First-principles data

O₆Pb₂RuSn in No. 123, at 9 GPa by MACE-MPA-0 (machine-learned potential) -> volume 13 Å³ per atom
tantalum dioxide fluoride in No. 131, at 4.5 GPa by PBE -> volume 15 Å³ per atom